Calculated properties

r2SCAN gives interstitial Cl in amorphous InGaZnO4 (cooled at 270 K/ps) (charge -1, as a chloride ion, with Cl bonded to Zn at 2.36 Å, In at 2.70 Å) (remark: a learned potential made the glass) a highest local vibrational mode frequency of the defect (harmonic, frozen host) of 259 cm-1 and a Bader charge of that Cl of -0.69 e.